PBEsol, with HSE06's band energies predicts that Ba₂OTe (P4/nmm) (remark: not converged) has a mobility of holes in the c direction for tetragonal, trigonal or hexagonal symmetry of 8 cm² V⁻¹ s⁻¹.